Calculated properties

According to PBE+D3(BJ), tsumoite (BiTe) (+1.6% biaxial strain in the (0001) plane) has a calculated VBM–CBM gap of 0.00 eV. According to PBE, TiZrPb2O6 [I4mm] (-1% biaxial strain in the (001) plane) has a calculated VBM–CBM gap of 2.18 eV. At the PBE level, SiGeO4 [Cmmm] shows a calculated VBM–CBM gap of 2.70 eV. At the HSE06@PBE level, a sheet of Bi3SbTe6 (+2% uniaxial strain along a shortest lattice vector, other dimensions held) shows a calculated VBM–CBM gap of 1.14 eV. At the HSE06 level, W2MoSi6 [C222] shows a calculated VBM–CBM gap of 0.36 eV. At the r²SCAN+D3(BJ) level, Zn2AsI [R3m] (+1% biaxial strain in the (0001) plane) shows a calculated VBM–CBM gap of 0.78 eV. At the AM05 level, HfZrBa2O6 [P4/mmm] (on the lattice of Ba2ZrTiO6) shows a calculated VBM–CBM gap of 3.27 eV. According to LDA (VWN), Bi5SbSe2Te7 [P3m1] (+1% biaxial strain in the (0001) plane) (remark: doubtful: the gap is so narrow that the bands may be crossed or inverted) has a calculated VBM–CBM gap of 0.06 eV. According to LDA (VWN), PbAgPtMn [P-43m] has a calculated VBM–CBM gap of 0.00 eV. According to r2SCAN, InB3P4 [P-43m] (remark: doubtful: so small a gap may close between the k-points) has a calculated VBM–CBM gap of 0.07 eV. According to WC, Sn2CuAgNi4 [P4/mmm] (-3% biaxial strain in the (100) plane) has a calculated VBM–CBM gap of 0.00 eV. At the PBEsol level, SnFe2PbO6 [R3] shows a calculated VBM–CBM gap of 0.43 eV.